DFT results

crystal	symmetry	system	functional	remark	result
orthorhombic ordered Zr0.25Ti0.75O2	No. 21	neutral Ti vacancy defect (Vac_Ti) (site 1 of 2), 36 atoms per supercell	PBE	-	net spin moment of the cell 0.000 μB; largest spin moment on one atom 0.542 μB
tetragonal Mn2Co3Ni3	No. 115	Cu incorporated on the Ni sublattice (Cu_Ni) (next to 4 Co, 4 Mn and 4 Ni), 8.33% Cu substitution	PBE	doubtful	net spin moment of the cell 41.84 μB
KBBF (KBe2BO3F2)	R32	Si substituting for B, 1 in 4	mBJ	-	net spin moment of the cell 1 μB; largest spin moment on one atom 0.315 μB
monoclinic In4Ga3As7	No. 8	neutral In vacancy defect (Vac_In) (site 2 of 4), 42 atoms per supercell	LDA	doubtful: the moment doesn't fit the electron count, so bands are partly filled on this k-mesh	net spin moment of the cell 0.620 μB; largest spin moment on one atom 0.142 μB
trigonal ordered Mg0.5Zn0.5O	No. 156	neutral Zn vacancy defect (Vac_Zn), 36 atoms per supercell	r2SCAN	-	net spin moment of the cell 2 μB; largest spin moment on one atom 0.301 μB
monoclinic CaY2Te2Se2	No. 10	As incorporated on the Se sublattice (As_Se), 1-in-8 replacement	PBEsol	-	net spin moment of the cell 0.999 μB; largest spin moment on one atom 0.257 μB
rhombohedral Zn2GaAl3O8	No. 166	neutral Zn vacancy defect (Vac_Zn), 28 atoms per supercell	revPBE+D3(BJ)	-	net spin moment of the cell 2 μB; largest spin moment on one atom 0.444 μB
BiSbSTe2	-	P substituting for Te (next to 2 Bi and 1 Sb) in a sheet, 12.5% P	HSE06	doubtful	net spin moment of the cell 0.500 μB; largest spin moment on one atom 0.064 μB